TiSe(10-10) (P63/mmc)/ScPd3(111) (Pm-3m)
functional: r²SCAN+rVV10
W_sep: 2.05 J/m2
shortest interatomic distance across the interface: 2.44 Å
Φ(TiSe) − Φ(ScPd3): -0.561 eV

PdSe(110) (P42/mbc) grown on MgF2(110) (P42/mnm)
functional: r²SCAN+rVV10 with HSE06 band edges
hole barrier from PdSe into MgF2: 5.07 eV
electron barrier from MgF2 into PdSe: -3.65 eV

Ca4P2O(001) (I4/mmm) grown on RuSi(100) (P213)
functional: r²SCAN+rVV10 with HSE06 band edges
hole barrier from Ca4P2O into RuSi: -0.974 eV
electron barrier from RuSi into Ca4P2O: 0.365 eV

Zn2GeS4 (I-42m)
functional: r²SCAN+rVV10
work of adhesion to Ag(001) (r2SCAN+rVV10): 0.82 J/m2